Ag2RhCl6 (space group R-3), neutral O at an interstitial site, simulation box of 36 atoms by GGA-PBEsol -> electronic density of states near the Fermi level (within about 0.4 eV) 0.698 states/eV per atom
Ta6S11Br (space group P31m), intermediate pair by HSE06+D3(BJ) -> electronic density of states near the Fermi level (within about 0.4 eV) 0.434 states/eV per atom
SnGe5 (space group P6_3mc), neutral Li at an interstitial site, simulation box of 48 atoms by r²SCAN -> calculated HOMO-LUMO energy gap ΔEHL 0.000 eV
SrAu2SnS4 (space group I222), (100) surface, slab thickness = 9.7 Å by SevenNet-l3i5 (machine-learned potential) -> γ_surf 0.33 J/m²
K2NiF4-type Ca2SiO4 (space group I4/mmm), substitutional Pb on the Si site, 1 of 5 replaced by PET-OMat-S (machine-learned potential) -> ΔE_sub 7.94 eV
Au2CuSn3 (space group C2/m), (100) surface, 6.5 Å film by r²SCAN -> calculated bandgap 0.00 eV
RuAl8, (100) slab, ≈13-Å-thick layer, film plane {110} in the underlying cubic frame, outermost Al exchanged for Co by HISS -> calculated bandgap 0.00 eV
ScInS3 (space group P2_1/m), two-dimensional structure, 1L by LDA -> electron affinity χ 4.75 eV
HfZrTaTe2Se4 (space group Cm) by HSE06+D3(BJ) -> formation energy per atom -1.11 eV atom⁻¹
Y3AsS2 (space group Immm) by rev-vdW-DF2 -> electronic density of states near the Fermi level (within about 0.2 eV) 0.386 states/eV per atom
WP2 (space group Cmc21), C substituting for P (5-fold site), 6.25% C by r²SCAN -> a-axis length 3.170 Å, cell length b 11.07 Å, c lattice constant 4.939 Å, average distance from the dopant atom to the nearest neighboring atom 1.871 Å, volume change per atom -2.368 %
CdSnPSb (space group I2_12_12_1), substitutional Fe on the Sn site, 1 of 8 replaced by GGA-PBEsol (remark: doubtful: the moment doesn't fit the electron count, so bands are partly filled on this k-mesh) -> calculated HOMO-LUMO energy gap ΔEHL 0.000 eV
Nb3Ir4Zn (space group P4/mmm), (110) surface, 10.1 Å film by r²SCAN -> average nearest-neighbor distance 2.641 Å, geometric slab thickness excluding atomic radii 9.200 Å, smallest interatomic separation 2.564 Å
Mo3Al8 (space group C2/m), (100) surface, slab thickness = 4.5 Å by r2SCAN+SOC -> electronic density of states near the Fermi level (within about 0.2 eV) 0.552 states/eV per atom
Ag2SiTe3 (space group Cc), (010) surface, slab thickness = 6.6 Å by r2SCAN+D3(BJ)-ATM -> γ_surf 0.37 J/m²
KGdPdO3 (space group C2/m), (100) surface, slab thickness = 18.8 Å by GGA-PBEsol -> calculated bandgap 0.51 eV
NbMoSiGe3 (space group Amm2) by WC -> electronic density of states near the Fermi level (within about 0.4 eV) 0.322 states/eV per atom
ScPbIO6 (space group P312), (11-20) surface, slab thickness = 8.1 Å by LDA (remark: doubtful: it includes the strain energy of another functional's geometry) -> γ_surf 1.18 J/m²
LiInI4O12, substitutional Ti on the I site (site 2 of 2) in a sheet, 1 of 8 replaced by r²SCAN (remark: doubtful) -> ionization energy 7.26 eV
CaSn2S5 (space group Pmmn) by r2SCAN+rVV10 -> electron band mass 0.32 m₀
Zn5S2SeTe2 (space group R3m) by GGA-PBEsol -> harmonic mean of the directional hole effective masses 0.228 m₀, arithmetic mean of the Voigt and Reuss shear moduli 27.57 GPa, polycrystalline Young's modulus (Hill) 71.88 GPa, C11 99.45 GPa, C12 43.98 GPa
BaIrNiZn (space group R3m) by HISS -> electronic density of states near the Fermi level (within about 0.4 eV) 0.364 states/eV per atom
LaScPd2Ga2 (space group P-3m1), (10-10) surface, slab thickness = 7.7 Å by HSE -> work function φ 3.66 eV
NiPt3O8 (space group P-3m1) by HSE12 (remark: doubtful: it includes the strain energy of another functional's geometry) -> mixing energy relative to NiO2 and PtO2 in the P-3m1 structure 26.59 meV atom⁻¹
Li2CaAg2As2 (space group R-3m), (10-11) surface, slab thickness = 7.5 Å by HSE (remark: doubtful: it includes the strain energy of another functional's geometry) -> γ_surf 0.75 J/m²
CsUCuSe3 (space group Cmcm), neutral Cu-on-U antisite, 36-atom cell, from the pure elements by GGA-PBEsol -> formation energy 2.74 eV
SiSe2 (space group Ibam), substitutional Sn on the Si site, x_Sn = 10% by rev-vdW-DF2 -> calculated max. energy gap near EF 1.175 eV, calculated HOMO-LUMO energy gap ΔEHL 1.175 eV [experimental value: undoped SiSe2 (phase not stated): band gap = 2.4 eV]
Mg6S5Se (space group C2/m), (010) surface, slab thickness = 11.1 Å by HSE12s -> calculated direct band gap 2.699 eV
Cd5Hg2Te7 (space group Cm), neutral Hg-on-Te antisite defect (site 6 of 7), simulation box of 42 atoms by HSE -> calculated HOMO-LUMO energy gap ΔEHL 0.000 eV, net magnetic moment of the simulation cell (spin only) 0.000 Bohr magnetons, largest on-site spin moment 0.062 Bohr magnetons
Ti6CuAlGa (space group P-6) by HSE -> electronic density of states near the Fermi level (within about 0.4 eV) 0.716 states/eV per atom, arithmetic mean of the Voigt and Reuss shear moduli 74.30 GPa, polycrystalline Young's modulus (Hill) 188.3 GPa, frequency of the highest optical mode at Γ in the computed cell 377.9 cm⁻¹, νH 0.268, isotropic aggregate VP 6.756 km s⁻¹
La8SiBi5 (space group I-4), neutral Si-on-Bi antisite defect (site 2 of 2), simulation box of 28 atoms by r2SCAN+D3(BJ)-ATM -> electronic density of states near the Fermi level (within about 0.4 eV) 0.869 states/eV per atom
Cs2CaCd2S4 (space group C2/m), (010) surface, slab thickness = 8.4 Å by HSE -> calculated direct band gap 2.407 eV